Computed values

AgCNS (space group Pnnm), -0.75% biaxial strain in the (001) plane
functional: GGA-PBEsol
E(ε) − E(0): 0.183 meV per atom
average in-plane stress (tensile positive): -0.203 GPa